First-principles data

## antipolar orthorhombic (Pbca) HfO2 with Al on 6.25% of the cation sites and Ta on 6.25% of the cation sites, stress-free, one quasi-random Hf28Al2Ta2O64 cell
LDA results
remark: not checked against measurements
shortest edge of the pseudocubic cell: 4.918 Å
middle edge of the pseudocubic cell: 4.977 Å
longest edge of the pseudocubic cell: 5.147 Å